Calculated properties

Crystal	Space group	Method	Result
C18H28N4O2S2Si	P-1	HSE06	theoretical least direct gap 4.01 eV; theoretical band gap with spin-orbit coupling 3.94 eV
Sr2YMnO5	Cmc2_1	r²SCAN+U	theoretical least direct gap 1.89 eV
Ga3AsTe2Se	Cm	HSE06	theoretical least direct gap 1.39 eV; theoretical band gap with spin-orbit coupling 1.28 eV; theoretical least direct gap with spin-orbit coupling 1.28 eV
Na2YAcS4	P2/m	r²SCAN+rVV10	theoretical least direct gap 2.85 eV; theoretical band gap with spin-orbit coupling 2.68 eV